* B2NP [Pmc2_1]: PET-MAD-S 1.6+D3(BJ) (machine-learned potential) bulk modulus 226 GPa
* wurtzite-kesterite Ag2ZnSnS4: HSE06 lattice constant a 6.628 Å, lattice constant b 6.881 Å, lattice constant c 10.53 Å, density 4.693 g/cm³, mean distance to the nearest neighbour 2.412 Å, β of the conventional cell 128.9 °; vs experiment: Ag2ZnSnS4 (pirquitasite, I-4): density 4.822 g/cm³ (X-ray density, natural mineral)